Compound & System & Method & Remark & Energy relative to AbbA BccB stacking at -2 V/nm [meV per unit cell] & Energy relative to AbbA BccB stacking at -1 V/nm [meV per unit cell] & Energy relative to AbbA BccB stacking at -0.4 V/nm [meV per unit cell] & Energy relative to AbbA BccB stacking at 0 V/nm [meV per unit cell] & Energy relative to AbbA BccB stacking at 0.4 V/nm [meV per unit cell] & Energy relative to AbbA BccB stacking at 1 V/nm [meV per unit cell] \\
\hline
a parallel bilayer of GaS midway between AbbA BccB and AbbA CaaC stacking & sites lettered from the bottom, anions in capitals, in an applied vertical field D/ε0, positive upward, atoms held fixed & LDA & not checked against measurements & 13.54 & 13.43 & 13.35 & 13.30 & 13.24 & 13.15 \\